Simulation summary

Ba3P2O8 in R-3m by HISS -> theoretical direct band gap 7.928 eV
SrCaAuBi in F-43m by HISS+SOC -> theoretical direct band gap 0.305 eV
CaGeF6 in R-3 by HSE06 hybrid DFT -> theoretical direct band gap 9.027 eV
ordered Cd0.4Zn0.6S0.2Se0.8 in R3m, under biaxial strain of -4.5% in the (11-20) plane, other dimensions fixed by HSE06 hybrid DFT -> theoretical direct band gap 2.031 eV, total energy per atom referenced to zero strain 46.80 meV atom⁻¹, average in-plane stress (σxx + σyy)/2 (tensile > 0) -7.334 GPa
AsPO4 in Cmcm by DD-r²SCANH -> theoretical direct band gap 7.170 eV
Sc2PbHfO6 in R3, at the lattice parameters of Sc2PbTiO6 by HSE06 hybrid DFT -> theoretical direct band gap 4.401 eV
AgSeO3 in P21/m, at the lattice parameters of AgTeO3 by HSEsol -> theoretical direct band gap 2.339 eV
ordered Mg0.6Zn0.4O in I4/mmm, [001], [100] shear strain component = +3.6% by MS2 -> theoretical direct band gap 3.285 eV